Simulation summary

The (0001) surface of Ni5Ta4O15 (space group R-3) (slab: large) was studied in the study of adsorption in HSE06 (starting from r2SCAN's structures), where its HSE06 adsorption energy of OH equals 1.36 eV. The (110) surface of beta-Y2Si2O7 (space group C2/m) (slab: large) was studied in the study of adsorption in HSE06 (starting from r2SCAN's structures), where its HSE06 adsorption energy of OH equals 1.86 eV. Within the study of adsorption in HSE06 (starting from r2SCAN's structures), the (001) surface of SrCu2O4 (space group I41/amd) (slab: large) is found to have a HSE06 adsorption energy of OH of 2.24 eV. Within the study of adsorption in HSE06 (starting from r2SCAN's structures), the (20-1) surface of Sm2O3 (space group C2/m) is found to have a HSE06 adsorption energy of OH of 1.63 eV. A (100)-oriented surface of orthorhombic Cr2Mo3O12 (slab: large) was studied in the study of adsorption in HSE06 (starting from r2SCAN's structures), where its HSE06 adsorption energy of OH equals 1.34 eV. A (001)-oriented surface of n = 3 Ruddlesden-Popper Ca4Ti3O10 (slab: large) was studied in the study of adsorption in HSE06 (starting from r2SCAN's structures), where its HSE06 adsorption energy of OH equals 1.51 eV. The (0001) surface of La6WO12 (space group R-3) (slab: large) was studied in the study of adsorption in HSE06 (starting from r2SCAN's structures), where its HSE06 adsorption energy of OH equals 1.36 eV. A (100)-oriented surface of kyawthuite (BiSbO4) (space group C2/c) (slab: large) was studied in the study of adsorption in HSE06 (starting from r2SCAN's structures), where its HSE06 adsorption energy of OH equals 2.40 eV. The (11-20) surface of NdAlO3 (space group R-3c) was studied in the study of adsorption in HSE06 (starting from r2SCAN's structures), where its HSE06 adsorption energy of OH equals 1.36 eV. Within the study of adsorption in HSE06 (starting from r2SCAN's structures), the (110) surface of CrAsO4 (space group Pnma) (slab: large) is found to have a HSE06 adsorption energy of OH of 1.45 eV. A (210)-oriented surface of orthorhombic Gd2TiO5 (slab: large) was studied in the study of adsorption in HSE06 (starting from r2SCAN's structures), where its HSE06 adsorption energy of OH equals 1.88 eV. The (100) surface of GaCrO3 (space group C2/m) (slab: large) was studied in the study of adsorption in HSE06 (starting from r2SCAN's structures), where its HSE06 adsorption energy of OH equals 1.25 eV. Within the study of adsorption in HSE06 (starting from r2SCAN's structures), the (010) surface of ZnV2O6 (space group Pbcn) is found to have a HSE06 adsorption energy of OH of 2.22 eV. Within the study of adsorption in HSE06 (starting from r2SCAN's structures), a (0001)-oriented surface of FeAlO3 (space group R-3) (slab: large) is found to have a HSE06 adsorption energy of OH of 1.33 eV. A (110)-oriented surface of Y2Ge2O7 (space group C2/m) (slab: large) was studied in the study of adsorption in HSE06 (starting from r2SCAN's structures), where its HSE06 adsorption energy of OH equals 2.01 eV. Within the study of adsorption in HSE06 (starting from r2SCAN's structures), a (101)-oriented surface of Cu4AgAu3 (space group I4/mmm) (remark: on one of two sides that nearly tie) is found to have a HSE06 adsorption energy of OH of 0.38 eV and an atomic oxygen adsorption energy minus OH adsorption energy with the HSE06 hybrid functional of 1.39 eV. Within the study of adsorption in HSE06 (starting from r2SCAN's structures), a (0001)-oriented surface of NiGeO3 (space group R-3) (slab: large) is found to have a HSE06 adsorption energy of OH of 1.41 eV. A (0001)-oriented surface of InAlO3 (space group R-3) (slab: large) was studied in the study of adsorption in HSE06 (starting from r2SCAN's structures), where its HSE06 adsorption energy of OH equals 1.78 eV. A (01-12)-oriented surface of GdCuO2 (space group R-3m) was studied in the study of adsorption in HSE06 (starting from r2SCAN's structures), where its HSE06 adsorption energy of OH equals 0.32 eV. A (11-20)-oriented surface of AgPb4V3O12 (space group P-3) (slab: large) was studied in the study of adsorption in HSE06 (starting from r2SCAN's structures), where its HSE06 adsorption energy of OH equals 1.67 eV. A (110)-oriented surface of sillenite-type Bi12TiO20 (slab: large) was studied in the study of adsorption in HSE06 (starting from r2SCAN's structures), where its HSE06 adsorption energy of OH equals 1.65 eV. A (10-1)-oriented surface of GaAlO3 (space group P2/c) (slab: large) was studied in the study of adsorption in HSE06 (starting from r2SCAN's structures), where its HSE06 adsorption energy of OH equals 1.48 eV. A (100)-oriented surface of K4CaUSi4O14 (space group P-4n2) was studied in the study of adsorption in HSE06 (starting from r2SCAN's structures), where its HSE06 adsorption energy of OH equals 0.52 eV. The (100) surface of NiHfW3O12 (space group P213) was studied in the study of adsorption in HSE06 (starting from r2SCAN's structures), where its HSE06 adsorption energy of OH equals 1.30 eV. Within the study of adsorption in HSE06 (starting from r2SCAN's structures), the (110) surface of Cu8PdO9 (space group C2/c) (slab: large) is found to have a HSE06 adsorption energy of OH of 0.65 eV. A (0001)-oriented surface of ilmenite NaBiO3 (space group R-3) (slab: large) was studied in the study of adsorption in HSE06 (starting from r2SCAN's structures), where its HSE06 adsorption energy of OH equals 2.48 eV. A (001)-oriented surface of monoclinic Sm2Ti2O7 was studied in the study of adsorption in HSE06 (starting from r2SCAN's structures), where its HSE06 adsorption energy of OH equals 1.98 eV. A (01-12)-oriented surface of AlCrO3 (space group R-3) (slab: large) was studied in the study of adsorption in HSE06 (starting from r2SCAN's structures), where its HSE06 adsorption energy of OH equals 1.21 eV. Within the study of adsorption in HSE06 (starting from r2SCAN's structures), a (0001)-oriented surface of Ba10Ni5Ta4O30 (space group R-3m) (slab: large) is found to have a HSE06 adsorption energy of OH of 2.19 eV. Within the study of adsorption in HSE06 (starting from r2SCAN's structures), a (111)-oriented surface of Ba2NdTaO6 (space group C2/m) is found to have a HSE06 adsorption energy of OH of 0.71 eV. A (100)-oriented surface of Bi3SnTa3WO16 (space group P-1) (slab: large) was studied in the study of adsorption in HSE06 (starting from r2SCAN's structures), where its HSE06 adsorption energy of OH equals 1.65 eV. Within the study of adsorption in HSE06 (starting from r2SCAN's structures), a (111)-oriented surface of C-type Sc2O3 (slab: large) is found to have a HSE06 adsorption energy of OH of 1.30 eV.